r2SCAN meta-GGA gives TiNbMo2 [Imm2] a largest Ti–ligand distance in the first coordination shell of 3.188 Å.
DFT (PBE) predicts that zirconium titanium nitride (ZrTi₂N₃) [Immm] (uniaxial strain ε = -1% along [010]) has a largest Ti–ligand distance in the first coordination shell of 2.218 Å and an average strain perpendicular to the loading direction of 0.222 %.
DFT (PBE) predicts that zirconium titanium oxide (ZrTiO₄) [Cmmm] (under biaxial strain of +2% in the (001) plane) has a largest Ti–ligand distance in the first coordination shell of 2.022 Å and a lattice strain Δd/d_0 of the (001) planes of -1.206 %.
DFT (PBE) gives PbTiO2S [Amm2] (at 4 GPa) a largest Ti–ligand distance in the first coordination shell of 1.793 Å and a volume change of -4.766 %.
DFT (PBEsol) gives TiSi2-type TiGe₂ a largest Ti–ligand distance in the first coordination shell of 2.880 Å.
DFT (PBE) gives hafnium titanium silicide (HfTiSi₂) [Pmc2₁] a largest Ti–ligand distance in the first coordination shell of 2.816 Å.
DFT (PBE) predicts that Ti4CN3 [C2/m] (-2% biaxial strain in the (010) plane) has a largest Ti–ligand distance in the first coordination shell of 2.142 Å and a lattice strain Δd/d_0 of the (010) planes of 1.153 %.
DFT (PBEsol) predicts that Ti3Nb2Cr3N8 [Pm] (+3.6% biaxial strain in the (010) plane) has a largest Ti–ligand distance in the first coordination shell of 2.278 Å and a lattice strain Δd/d_0 of the (010) planes of -2.391 %.
r2SCAN+D3(BJ) gives TiF₂Cl₂ [Cmmm] (under biaxial strain of +0.5% in the (010) plane) a largest Ti–ligand distance in the first coordination shell of 1.952 Å and a lattice strain Δd/d_0 of the (010) planes of -0.101 %.
DFT (PBEsol) gives TiSi₂O₆ [C222] a largest Ti–ligand distance in the first coordination shell of 1.801 Å.
DFT (PBEsol) gives titanium niobium oxide (TiNbO₄) [Cmmm] (under biaxial strain of -1% in the (100) plane) a largest Ti–ligand distance in the first coordination shell of 1.966 Å and a lattice strain Δd/d_0 of the (100) planes of 0.359 %.
DFT (PBEsol) gives TiO₂(B) [C2/m] (under biaxial strain of +1.2% in the (010) plane) a largest Ti–ligand distance in the first coordination shell of 2.157 Å and a lattice strain Δd/d_0 of the (010) planes of -0.959 %.